At the HSE06-D3//r2SCAN+rVV10 level, SiH$_{4}$ on hydroxylated monoclinic HfO$_{2}$(001) with 7.6 bridging OH per nm² (coverage 0.95 per nm², intact) (remark: not checked against measurements) shows an E$_{ad}$ (negative values indicate attraction to the surface) of -0.40 eV.